Simulation summary

At the HSE06 on r²SCAN geometries level, an O atom (bonded to 3 In; 2.26 Å from the defect) at an O vacancy (charge +2; the missing O was bonded to 3 In and 1 Zn; nearest metals In at 2.4 Å, In at 2.4 Å, In at 2.5 Å, Zn at 2.5 Å and Zn at 3.2 Å) in a-In–Ga–Zn–O with cation ratio In:Ga:Zn = 4:1:1 (remark: such values missed their lab check; a learned potential made the glass) shows a NQCC C_Q for ¹⁷O of 4.70 MHz. At the RPBE//r²SCAN+rVV10 level, the reaction Zr* + 4 F* + Si(CH3)3(OCH3)(g) → ZrF3(OCH3)(g) + SiF(CH3)3(g) at the added Zr atom (originally bonded to 6 F) on β-ZrF<sub>4</sub>(100) with one ZrF<sub>4</sub> adunit (1.54 nm² surface cell) (remark: r2SCAN+rVV10 missed its lab check on which materials etch) shows a ΔE<sub>rxn</sub> per atom removed (overall reaction) of -0.40 eV. According to RPBE + dilute-defect thermodynamics, Al vacancy in Al3Zr (I4/mmm) (site of multiplicity 4 and symmetry -4m2, D023 structure) (remark: the same calculation in r2SCAN missed its lab check on diffusion in compounds) has an E<sub>f</sub>^eff (300 °C, stoichiometric) of 1.87 eV, an Arrhenius formation energy at 300 °C in Al-rich material (0.2 at.% excess Al) of 2.33 eV and an Arrhenius formation energy at 300 °C in Zr-rich material (0.2 at.% excess Zr) of 1.51 eV. According to r²SCAN+rVV10, an α-PbO<sub>2</sub>-type (TiO<sub>2</sub>)_8 cell with B occupying 1 and Ta occupying 1 of the Ti positions (energetically preferred among sampled configurations, mechanically free, P1 structure) (remark: not checked against measurements; the α-PbO2-type cell's phonons weren't tested) has a mean titanium–ligand distance of 1.930 Å, a CN_eff(Ti) of 5.3, a mean boron–ligand distance of 1.388 Å, a CN_eff(B) of 3, a mean tantalum–ligand distance of 1.962 Å and a CN_eff(Ta) of 5.4. According to DD-r²SCAN, tellurium substituting for oxygen in monoclinic zirconia (P2<sub>1</sub>/c) (4-fold Zr-coordinated O site, mean distance 2.21 Å, total magnetic moment 1 μB for q = +5 and 0 μB for q = +4, metastable configuration for q = +4) (remark: it has rearranged away from the named sites; one charge is never the lowest (negative U); an unsure charge correction) has a ΔQ (+5/+4) of 3.09 amu^½ Å and a maximum ionic displacement between the +5 and +4 charge states of 0.34 Å. At the r2SCAN level, an O atom (bonded to 1 In and 3 Zn; 3.50 Å from the defect) at interstitial H (charge +1; as a hydroxyl; nearest metals Zn at 2.4 Å, In at 2.8 Å, Zn at 2.8 Å, Zn at 2.8 Å and In at 2.9 Å) in amorphous In-Zn mixed oxide with a molar In-to-Zn ratio of 1:5 (remark: such values missed their lab check; a learned potential made the glass; includes a lasting rearrangement of the glass) shows a NQCC C_Q for ¹⁷O of 5.11 MHz and a quadrupolar asymmetry parameter η<sub>Q</sub> of 0.31. At the ωB97M-V//ωB97X-D3(BJ) level, gaseous CF3C(O)CH2 (remark: not checked against measurements) shows an adiabatic ionization energy (rearranged cation) of 9.60 eV. At the LDA level, wurtzite-structure AlN containing 4.17 at.% boron and 4.17 at.% lutetium relative to total cations (zero stress, single Al<sub>44</sub>B<sub>2</sub>Lu<sub>2</sub>N<sub>48</sub> SQS, monodomain state) (remark: not checked against measurements) shows a piezoelectric tensor element e33 of 1.66 C/m2, a piezoelectric tensor element e31 of -0.64 C/m2, a piezoelectric tensor element e15 of -0.35 C/m2 and a clamped-film piezoelectric coefficient e<sub>31</sub>,f of -1.20 C/m2. At the LAK on r²SCAN geometries level, an O atom (bonded to 2 In and 1 Zn; to 3 In and 1 Zn without the defect; 2.42 Å from the defect) at an O vacancy (charge 0; the missing O was bonded to 4 In; nearest metals In at 1.9 Å, In at 2.2 Å, In at 2.6 Å, In at 2.7 Å and Zn at 3.2 Å) in a-In–Ga–Zn–O with cation ratio In:Ga:Zn = 2:1:1 (remark: such values missed their lab check; a learned potential made the glass) shows a NQCC C_Q for ¹⁷O of 3.48 MHz. At the transition-state theory on r²SCAN+rVV10 level, the reaction Hf(NMe2)4 → Hf(NMe2)3* + NMe2* (Hf(NMe2)4 = tetrakis(dimethylamido)hafnium) at a full inhibitor layer of 2,2,6,6-tetramethyl-3,5-heptanedione (enol) (bound by Hthd → C11H19O2* + ½ H2; 1.3 per nm²) on bare W(110) surface (A = 1.48 nm², P = 10 Pa) (remark: not checked against measurements; with estimated vibrations) shows a log10 of the forward prefactor in s⁻¹ at 250 °C, with the adsorbed state as the initial state of 8.2 and a base-10 logarithm of the unimolecular rate constant from the adsorbed state in s⁻¹ at 250 °C of -7.6. According to HSE06, a boron interstitial in diamond cubic silicon (charge 0, spin 1/2, about Cs symmetry, nucleus: Si with 4 Si at 2.35 to 2.36 Å, 5.61 Å from the atom with the most spin, mean of 2 alike) (remark: this charge is never the stable one; the isotropic part lacks core polarization) has an isotropic hyperfine interaction with the ²⁹Si nucleus of -23.0 MHz and a ²⁹Si dipolar hyperfine coupling T (A∥ = a<sub>iso</sub> + 2T) of -2.27 MHz. According to RPBE//rev-vdW-DF2, CH<sub>3</sub>N* → CH<sub>3</sub>* + N* on the Si-terminated tetragonal WSi<sub>2</sub>(112) surface has an energy barrier for the surface reaction from the adsorbed initial state of 1.87 eV.